First-principles data

[r2SCAN+D3(BJ)] Bi2Sb2S3Te3 (C2/m, no. 12): lattice parameter a = 7.180 Å, unit cell dimension b = 4.145 Å, lattice parameter c = 19.76 Å
[r2SCAN meta-GGA] K2AgSb (Cmcm, no. 63), selenium-for-antimony substitution (Se_Sb), 25% Se: lattice parameter a = 10.31 Å, unit cell dimension b = 8.249 Å, lattice parameter c = 6.250 Å, mean distance between the dopant and its 2 nearest neighbours = 2.693 Å, ΔV_atom/V_atom = -2.963 %
[r2SCAN meta-GGA] Ti6In2N (P4/mmm, no. 123), lead-for-indium substitution (Pb_In), 1 in 8: lattice parameter a = 4.171 Å, lattice parameter c = 8.349 Å, mean distance between the dopant and its 12 nearest neighbours = 2.971 Å, ΔV_atom/V_atom = 0.314 %
[r2SCAN meta-GGA] SnGe3 (P-6m2), Ga substituting for Ge (site 4 of 6), 1 in 36: lattice parameter a = 4.166 Å, lattice parameter c = 27.48 Å, mean distance between the dopant and its 4 nearest neighbours = 2.580 Å, ΔV_atom/V_atom = -0.121 %